Computed values

non-crystalline In-Zn oxide of metal composition In:Zn = 1:1 (no defects introduced) was studied in r²SCAN ΔSCF (remark: such values missed their lab check; a learned potential made the glass), where its change in the average core-level binding-energy difference O 1s minus In 3d from crystalline In₂O₃, average of 7 quenched samples equals -0.05 eV, its shift in mean EB(O 1s) − EB(In 3d) with respect to crystalline In₂O₃, lowest of 7 quenched samples equals -0.14 eV, its Δ⟨BE(O 1s) − BE(In 3d)⟩ vs crystalline In₂O₃, max over 7 quenched samples equals 0.04 eV, its 1σ of Δ⟨EB(O 1s) − EB(In 3d)⟩ over 7 quenched samples equals 0.07 eV, its change in the average core-level binding-energy difference O 1s minus Zn 2p from crystalline ZnO, average of 7 quenched samples equals -0.52 eV and its shift in mean EB(O 1s) − EB(Zn 2p) with respect to crystalline ZnO, lowest of 7 quenched samples equals -0.57 eV. A surface Al atom (bonded to 3 N and F; 1.8 Å below the adsorbate-free surface's top heavy atom) beside intact adsorbed CO on F-covered AlN(0001) (3 F per 4 topmost Al) (surface coverage 1.00 nm⁻²) was studied in PBEsol ΔSCF on r²SCAN+rVV10 geometries (remark: its lab check passed, but had no case like this; the slab has an unscreened polarization field; the slab's own field lowers the top's lines by roughly 0.55 eV against the substrate's; its calibration, in a metal, may not carry over; a bond of the surface opens), where its EB(Al 2p3/2) (adsorbate-free surface E_vac = 0, calibrated to one experimental line) equals 80.87 eV. Within PBEsol ΔSCF on r²SCAN+rVV10 geometries, a Cl atom (in Cl3Ti; bonded to Ti; one of 2 alike) of the adsorbed product of the step O-H* + TiCl4 → O-TiCl3* + HCl on hydroxylated rutile SnO₂(110) with surface densities of 4.7 terminal and 4.7 bridging OH per nm² (surface coverage 0.78 nm⁻²) (remark: its lab check passed, but had no case like this; the product may have lower forms) is found to have an EB(Cl 2p3/2) (adsorbate-free surface E_vac = 0, calibrated to one experimental line) of 203.20 eV. Within HSE06 ΔSCF on r²SCAN+rVV10 geometries, an N atom (bonded to 2 C and Hf, and to Si of the surface) of intact adsorbed Hf(NMe2)4 on F- and NH-terminated amorphous Si₃N₄ (4.3 and 4.3 per nm², respectively) (surface coverage 0.86 nm⁻²) (remark: not checked against measurements; one small patch, and a learned potential made the glass; the surface is metastable, as it has a lower form) is found to have a N 1s ΔBE (ref.: N bound to 2 C and 1 Hf in gaseous Hf[N(CH3)2]4) of 0.89 eV. Within PBE0-D3(BJ) on r²SCAN+rVV10 geometries, one Xe atom in amorphous TiSi2O6 (at one cell's lowest site, centred 3.06 Å from the nearest atom of the undisturbed glass, closest contact Xe to O 3.22 Å) (remark: not checked against measurements; a learned potential made the glass) is found to have a solution energy E_sol (gas-phase reference, negative = bound) of -0.29 eV. the formation of Al(CH₃)Cl* and CH₃* from Al(CH₃)₂Cl* on the Al-terminated (110) face of Al₃Ta precoated with aluminum at 17.2 at./nm² (slab cell with a surface area of 1.4 nm²) was studied in RPBE//rev-vdW-DF2 (remark: the clean surface was searched harder than the layer; the clean surface's value is doubtful), where its change in apparent activation energy relative to the clean surface, both measured from the gas phase equals 0.48 eV. Within PBEsol ΔSCF on r²SCAN+rVV10 geometries, a Si atom (in C10H28GeO2SbSi2; bonded to 3 C and Sb; one of 2 alike) of the adsorbed product of the step O-Ge(OEt)3* + Sb(SiMe3)3 → O-Ge(OEt)2(Sb(SiMe3)2)* + SiMe3(OEt) (earlier: Ge(OEt)4 binds at O-H and loses OEt as EtOH) on (101) face of alpha-cristobalite SiO₂ carrying 4.9 hydroxyls per square nanometre as single silanols (surface coverage 0.61 nm⁻²) (remark: its lab check passed, but had no case like this; the product may have lower forms; less sure, as electrons probably drifted into a level that the hole pulls down) is found to have an EB(Si 2p3/2) (adsorbate-free surface E_vac = 0, calibrated to one experimental line) of 105.89 eV and a Si 2p3/2 chemical shift referenced to the substrate's own Si 2p3/2 line of -2.51 eV. rock-salt MgO with 1 Sc for Mg and 1 Li for Mg in 16 formula units (lowest arrangement found, stress-free, space group I4/mmm, pseudocubic axes a ≤ b ≤ c) was studied in r²SCAN+rVV10 (remark: not checked against measurements), where its unit cell parameter a equals 4.200 Å, its unit-cell edge length b equals 4.200 Å, its cell parameter along the c axis equals 4.209 Å and its cell volume per formula unit equals 18.56 Å3. Zn on Ga's site next to interstitial Li in zinc-blende GaAs in F-43m (charge 0, atom: Zn with 4 As at 2.43 to 2.50 Å and 1 Li at 2.79 Å, part of the defect) was studied in r2SCAN, where its ground-state partial charge on zinc from Bader analysis equals 0.52 e. the second transition state in the aqueous oxidation of the Si-Si bond of Si(SiH3)3-SiH3 (a cluster model of silicon) by H2O2 with HF (3 further explicit waters, etchant at 1 mol/L, its parts already together, multistep oxidation; at this point: Si-Si breaks) was studied in ωB97M-V/SMD//B3LYP-D4, where its IAO charge on the central Si atom equals -0.52 e and its IAO partial charge of the leaving silicon atom equals 1.08 e. Within RPBE at r²SCAN's lattice, an Y–H defect pair (Y_Hf–Hᵢ) in orthorhombic HfO₂ in Pca2₁ (charge 0, C1 symmetry, local vibrational mode: the 2nd highest of 2, a bend or wag of H across its bond to O) is found to have a harmonic vibrational frequency of 934 1/cm. Within RPBE, H diffusion along the (10-11)[1-210] symmetric tilt grain boundary in hcp Ti (remark: the same calculation in r2SCAN missed its lab check) is found to have a relative stability of substitutional H (energy above the lowest-energy H state there) of 1.14 eV and an E(H_i) − E(most stable H state there) of 0.00 eV.